r2SCAN+D3(BJ) gives the (010) surface of tantalum molybdenum carbide (Ta$_2$Mo$_2$C$_3$) (#12) (d$_{slab}$ = 7.7 Å) an electronic density of states near the Fermi level (within about 0.2 eV) of 0.481 states/eV per atom. MS1 gives the Ca-Au-In-Ga compound CaAuInGa (#36) an electronic density of states near the Fermi level (within about 0.2 eV) of 0.307 states/eV per atom. r²SCAN gives a (110) film of ZrPd2In (about 7 Å thick) an electronic density of states near the Fermi level (within about 0.2 eV) of 0.706 states/eV per atom. r²SCAN predicts that the (110) surface of Mg3La4Co2 (P2/m) (6.6 Å film) has an electronic density of states near the Fermi level (within about 0.2 eV) of 0.895 states/eV per atom. GGA-PBEsol gives ordered Hf$_{0.5}$Zr$_{0.5}$As$_{0.5}$P$_{0.5}$ (#160) an electronic density of states near the Fermi level (within about 0.2 eV) of 0.152 states/eV per atom and a Fermi-surface average of v$_F$ of 3.602 10⁵ m/s. mBEEF gives the (11$\bar{2}$0) surface of scandium antimonide (ScSb) (#194) (d$_{slab}$ = 10.2 Å) (remark: doubtful) an electronic density of states near the Fermi level (within about 0.2 eV) of 0.243 states/eV per atom. HSE06 gives the (010) surface of Ag-Cu-In compound Ag$_4$CuIn (#38) (d$_{slab}$ = 4.4 Å) an electronic density of states near the Fermi level (within about 0.2 eV) of 0.358 states/eV per atom. GGA-PBEsol predicts that the (010) surface of Eu-Ir-Sn compound EuIrSn$_2$ (#63) (d$_{slab}$ = 11.0 Å) (remark: doubtful) has an electronic density of states near the Fermi level (within about 0.2 eV) of 1.344 states/eV per atom.